crystal & symmetry & functional & ΔH$_{mix}$ from the C2/m end members Si and C [meV/atom] \\
\hline
monoclinic SiC$_3$ & Cm & Tersoff (force field) & 548.0 \\